First-principles data

PbSeO4 (lead selenate) [C2/c] / PBE / hole mass (harmonic mean over directions): 0.642 m_e
ZrTiS2Se2 [P3m1] / r2SCAN+rVV10 / hole mass (harmonic mean over directions): 0.202 m_e / shear modulus (Hill average): 25.66 GPa / Young's modulus (Hill average): 62.62 GPa / elastic constant C11: 132.1 GPa / elastic constant C12: 29.57 GPa
GeSiO4 [I41md], -0.5% uniaxial strain along [110] / PBEsol / hole mass (harmonic mean over directions): 1.238 m_e / energy relative to the unstrained cell: 0.182 meV/atom / uniaxial stress, positive in tension: -1.125 GPa
tungsten molybdenum sulfide WMo3S8 [Imm2], +1.8% shear strain between [100] and [001] / PBE+D3(BJ) / hole mass (harmonic mean over directions): 0.699 m_e / energy relative to the unstrained cell: 1.603 meV/atom / shear stress: 1.643 GPa